Computed values

Task: estimate the r2SCAN result for In₂PdNi in Fm-3m, cubic.
Answer: mean Bader basin volume (Ni) 14.3 Å³, mean Bader basin volume (Pd) 18.2 Å³ and mean Bader basin volume (In) 16.5 Å³

Q: What does r2SCAN give for Ga₂Co₅Ti in I4/mmm, tetragonal?
A: The interband ε2 (3 eV) is 22 and the interband ε2 (5 eV) is 8.2.

Q: What does r2SCAN+rVV10 shifted to the HSE06 gap give for HfAg₃TlS₄ in P-43m, cubic?
A: The onset of direct absorption at 10 per μm is 3.73 eV, the direct absorption at 589 nm is 0.00 per μm and the efficiency of an ideal solar cell 0.5 μm thick by direct absorption is 0.8 %.

Task: estimate the r2SCAN+rVV10 result for Y₂LaSb₂ in P4/mbm, tetragonal.
Answer: net moment 0.00 μB/atom